First-principles data

According to r2SCAN, Al₁₂Si (space group Im-3) has a crystal density of 2.71 g/cc, a ΔE vs. competing phases of 128 meV/atom, an E_coh of 3.55 eV atom⁻¹ and an electronic density of states at the Fermi level N(EF) of 0.41 per eV per atom.

At the r2SCAN level, BaCu₂O(AsO₄) (space group P2₁2₁2₁) shows a crystal density of 5.42 g/cc, a ΔE vs. competing phases of 80 meV/atom and an E_coh of 4.56 eV atom⁻¹.

At the r²SCAN+D4 level, GeSe (space group Ama2) shows a crystal density of 5.18 g/cc and a ΔE vs. competing phases of 35 meV/atom. In the lab, GeSe (orthorhombic, Pnma) shows a density of 5.6 g/cm³ (298 K).

According to r²SCANh, LiBa₂₄N₈F₂₃ (space group Cm) has a crystal density of 4.92 g/cc.